First-principles data

At the r²SCAN level, copper gallium iodide (CuGaI4) (I-4) shows a ΔEf of -0.48 eV/atom.

According to r²SCAN, ordered Mg0.125Cd0.875O (P3m1) has a ΔEf of -1.38 eV/atom.

According to HSEsol, Aurivillius-phase BaBi2Ta2O9 (I4/mmm) has a ΔEf of -2.45 eV/atom.

According to PBE0, silver fluoride (AgF) (Pm-3m) has a ΔEf of -1.03 eV/atom. When AgF (Fm-3m) is measured, the formation enthalpy is -204.6 kJ/mol (298 K).

According to r²SCAN, terbium magnesium germanide (Tb2MgGe2) (P4/mbm) has a ΔEf of -0.89 eV/atom.

At the r²SCAN+D4 level, Th2SeI2 (R-3m) shows a ΔEf of -1.44 eV/atom.

At the r²SCAN level, diamond-cubic Ge shows a ΔEf of 0.00 eV/atom.

At the DFT-LDA level, tantalum telluride (TaTe2) (P6_3/mmc) shows a ΔEf of -0.33 eV/atom.

According to r²SCANh, strontium titanium oxide (SrTi6O13) (P-1) has a ΔEf of -3.38 eV/atom.

According to r²SCAN, Pd4ZnAl3 (R-3m) has a ΔEf of -0.82 eV/atom.

According to r²SCAN, lanthanum aluminum niobium oxide (La6Al11NbO28) (C2) has a ΔEf of -3.45 eV/atom.

According to r²SCAN+rVV10, Rb2Ce2S5 (Cmce) has a ΔEf of -1.89 eV/atom.

According to HSE06+D3, CdGe2I6 (P-31m) has a ΔEf of -0.44 eV/atom.

At the r²SCAN+U level, calcium vanadium oxide (CaV3O8) (P-1) shows a ΔEf of -2.62 eV/atom.

At the r²SCAN+rVV10 level, NaMgBO3 (C2/c) shows a ΔEf of -2.66 eV/atom.

According to r²SCAN, Sc3SeS2 (Immm) has a ΔEf of -2.00 eV/atom.